isolated h-BN monolayer, recoil ejection of N from the surface, kick along the outward normal to the N atom, which has 3 N-B bonds to the surface and is outermost, 4.06 nm² cell at 0 K, one trajectory after a recoil of 20.66 eV; r²SCAN molecular dynamics; E⊥(N) at t = 3.23 fs 19.25 eV; E⊥(N) at t = 6.7 fs 14.93 eV; E⊥(N) at t = 10.05 fs 10.54 eV; E⊥(N) at t = 15.08 fs 6.01 eV; E⊥(N) at t = 21.88 fs 3.05 eV; E⊥(N) at t = 29.51 fs 2.09 eV